Simulation summary

SrCaAuAl [Amm2] by HSE06 → theoretical band gap 0.00 eV